Within DD-PBE0 on HSE06 geometries, Nb on Zr's site next to Si on Zr's site in monoclinic ZrO2 in P21/c (charge -1, spin 1, about C1 symmetry, nucleus: Zr with 7 O at 2.07 to 2.26 Å, 3.45 Å from the atom with the most spin) (remark: hardly checked against measurements for such a metal; the isotropic part is numerically unsure by about 3 MHz; the isotropic part lacks core polarization) is found to have an isotropic ⁹¹Zr hyperfine coupling a of -3.70 MHz.